DFT results

Calculations on AB-type thermal ALD of Rh on Rh(111) (A = Rh(CH2CHCH2)3, B = 1,3-cyclohexadiene) (doses: 10 Pa for 2 s then 100 Pa for 10 s, with 5 s purges, chd: 1,3-cyclohexadiene) with a mean-field microkinetic model on r2SCAN+rVV10//rev-vdW-DF2 (worse than guessing on published processes) (remark: this model missed its lab check; the model has no sink for the precursor's carbon, so any that stays limits growth; the slab's lower magnetic state isn't used) yield a lowest temperature of the ALD window (scanned from 50 to 400 °C) of 125 °C.
Calculations on thermal ALD of Mo on Mo(110) from Mo(PhMe)2, then O2, then H2 (doses: 10 Pa for 2 s then 100 Pa for 10 s then 100 Pa for 10 s, with 5 s purges) with a mean-field microkinetic model on optB88-vdW//rev-vdW-DF2 (worse than guessing on published processes) (remark: this model missed its lab check; depends on steps whose barriers are unknown; the model has no sink for the precursor's carbon, so any that stays limits growth; saturation is unsure, as dense layers rebuild the surface) yield a lowest temperature of the ALD window (scanned from 50 to 400 °C) of 375 °C.